Relaxed structures from a DFT study of these cases:
- a 2-atom Zn cluster on bare GaN(10-10)
- a single Zn adatom on bare GaN(10-10)
- a 3-atom Zn cluster on bare GaN(10-10)
- a 4-atom Zn cluster on bare GaN(10-10)
- a 5-atom Zn cluster on bare GaN(10-10)
- a 6-atom Zn cluster on bare GaN(10-10)

They can include metastable forms and reference structures, such as a clean host or a free molecule. Learned potentials proposed many of the starting structures, and made any amorphous part.

A slab (Ga48N48Zn6), relaxed in PBEsol with the first 48 atoms held:
102
Lattice="10.8451 0 0 -4.9375 9.0948 0 0 0 27.6" pbc="T T F"
N 8.517 0.959 2
N 0.464 2.475 2
N 3.256 3.991 2
N 6.048 5.507 2
N -2.005 7.022 2
N 0.787 8.538 2
Ga 1.319 0.9 2.248
Ga 4.111 2.416 2.248
Ga 6.903 3.932 2.248
Ga -1.15 5.448 2.248
Ga 1.642 6.964 2.248
Ga 4.434 8.479 2.248
Ga 6.825 0.746 2.797
Ga -1.228 2.262 2.797
Ga 1.564 3.778 2.797
Ga 4.356 5.293 2.797
Ga -3.697 6.809 2.797
Ga -0.904 8.325 2.797
N 3.105 0.939 2.882
N 5.898 2.455 2.882
N -2.156 3.97 2.882
N 0.637 5.486 2.882
N 3.429 7.002 2.882
N -4.624 8.518 2.882
N 7.118 0.207 4.729
N -0.935 1.723 4.729
N 1.857 3.238 4.729
N 4.649 4.754 4.729
N -3.404 6.27 4.729
N -0.612 7.786 4.729
Ga -0.011 0.02 4.779
Ga 2.781 1.536 4.779
Ga 5.573 3.052 4.779
Ga -2.48 4.567 4.779
Ga 0.312 6.083 4.779
Ga 3.105 7.599 4.779
N 1.699 0.199 5.649
Ga 8.215 1.514 5.622
N 4.491 1.715 5.649
Ga 0.162 3.03 5.622
N 7.284 3.231 5.649
Ga 2.955 4.546 5.622
N -0.77 4.747 5.649
Ga 5.747 6.062 5.622
N 2.023 6.263 5.649
Ga -2.306 7.578 5.622
N 4.815 7.778 5.649
Ga 0.486 9.093 5.622
Ga 1.388 0.766 7.496
N 8.514 0.969 7.494
Ga 4.192 2.291 7.495
N 0.463 2.476 7.474
Ga 6.98 3.786 7.522
N 3.254 3.993 7.473
Ga -1.084 5.306 7.498
N 6.035 5.5 7.498
Ga 1.727 6.827 7.497
N -2.007 7.026 7.482
Ga 4.505 8.344 7.511
N 0.796 8.539 7.474
Ga 6.797 0.767 8.398
N 3.102 0.955 8.389
Ga -1.225 2.3 8.389
N 5.869 2.48 8.43
Ga 1.553 3.798 8.383
N -2.164 4.006 8.433
Ga 4.318 5.3 8.405
N 0.622 5.508 8.376
Ga 7.132 6.827 8.357
N 3.413 7.023 8.414
Ga -0.893 8.351 8.368
N -4.628 8.545 8.418
Ga 2.832 1.536 10.217
N 1.88 3.227 10.193
Ga 0.324 6.048 10.22
N -0.597 7.782 10.222
N 7.104 0.195 10.253
N -0.908 1.728 10.267
Ga 5.604 3.022 10.337
N 4.624 4.716 10.294
N 7.449 6.239 10.282
Ga 3.12 7.592 10.304
Ga 5.869 9.089 10.301
Ga -2.451 4.518 10.352
Ga 8.141 1.644 10.877
Ga 5.643 6.188 10.896
Ga -2.348 7.692 10.867
N 1.995 6.284 11.133
N 1.702 0.203 11.169
N 4.51 1.676 11.198
Ga 0.205 3.042 11.22
N 7.287 3.23 11.178
Ga 2.887 4.584 11.234
N -0.736 4.744 11.168
N 4.808 7.786 11.156
Ga 0.5 9.066 11.334
Zn 1.425 1.311 12.795
Zn 1.299 7.308 12.845
Zn 3.772 2.193 12.925
Zn -0.046 5.159 13.018
Zn 1.881 3.639 13.401
Zn 3.046 6.026 14.005

A slab (Ga48N48Zn6), relaxed in rev-vdW-DF2 with the first 48 atoms held:
102
Lattice="10.8451 0 0 -4.9375 9.0948 0 0 0 27.6" pbc="T T F"
N 8.517 0.959 2
N 0.464 2.475 2
N 3.256 3.991 2
N 6.048 5.507 2
N -2.005 7.022 2
N 0.787 8.538 2
Ga 1.319 0.9 2.248
Ga 4.111 2.416 2.248
Ga 6.903 3.932 2.248
Ga -1.15 5.448 2.248
Ga 1.642 6.964 2.248
Ga 4.434 8.479 2.248
Ga 6.825 0.746 2.797
Ga -1.228 2.262 2.797
Ga 1.564 3.778 2.797
Ga 4.356 5.293 2.797
Ga -3.697 6.809 2.797
Ga -0.904 8.325 2.797
N 3.105 0.939 2.882
N 5.898 2.455 2.882
N -2.156 3.97 2.882
N 0.637 5.486 2.882
N 3.429 7.002 2.882
N -4.624 8.518 2.882
N 7.118 0.207 4.729
N -0.935 1.723 4.729
N 1.857 3.238 4.729
N 4.649 4.754 4.729
N -3.404 6.27 4.729
N -0.612 7.786 4.729
Ga -0.011 0.02 4.779
Ga 2.781 1.536 4.779
Ga 5.573 3.052 4.779
Ga -2.48 4.567 4.779
Ga 0.312 6.083 4.779
Ga 3.105 7.599 4.779
N 1.699 0.199 5.649
Ga 8.215 1.514 5.622
N 4.491 1.715 5.649
Ga 0.162 3.03 5.622
N 7.284 3.231 5.649
Ga 2.955 4.546 5.622
N -0.77 4.747 5.649
Ga 5.747 6.062 5.622
N 2.023 6.263 5.649
Ga -2.306 7.578 5.622
N 4.815 7.778 5.649
Ga 0.486 9.093 5.622
Ga 1.39 0.762 7.515
N 8.513 0.97 7.509
Ga 4.195 2.286 7.515
N 0.463 2.476 7.488
Ga 6.982 3.783 7.541
N 3.253 3.992 7.488
Ga -1.081 5.302 7.517
N 6.035 5.5 7.512
Ga 1.728 6.823 7.515
N -2.005 7.027 7.498
Ga 4.505 8.341 7.528
N 0.795 8.54 7.489
Ga 6.799 0.764 8.431
N 3.1 0.956 8.427
Ga -1.223 2.296 8.422
Ga 1.555 3.791 8.419
Ga 4.322 5.295 8.438
N 0.624 5.506 8.413
Ga 7.134 6.824 8.387
Ga -0.891 8.347 8.405
N 5.871 2.482 8.469
N -2.165 4.006 8.471
N 3.414 7.022 8.451
N -4.631 8.543 8.453
N 1.878 3.223 10.243
N 7.105 0.193 10.3
Ga 2.832 1.531 10.274
N -0.906 1.725 10.313
N 4.625 4.716 10.343
Ga 0.333 6.039 10.273
N 7.45 6.238 10.324
N -0.589 7.778 10.274
Ga 5.603 3.018 10.393
Ga -2.448 4.514 10.407
Ga 3.121 7.584 10.354
Ga 5.875 9.084 10.352
Ga -2.34 7.683 10.944
Ga 8.146 1.637 10.961
Ga 5.649 6.183 10.979
N 1.704 0.2 11.24
N -0.737 4.751 11.242
N 1.996 6.286 11.216
N 4.805 7.79 11.236
N 4.502 1.682 11.274
Ga 0.207 3.038 11.291
N 7.286 3.232 11.258
Ga 2.888 4.577 11.299
Ga 0.502 9.068 11.39
Zn 1.394 1.29 12.917
Zn 1.311 7.332 12.949
Zn 3.793 2.175 13.058
Zn -0.105 5.183 13.149
Zn 1.883 3.665 13.503
Zn 3.124 6.106 14.18
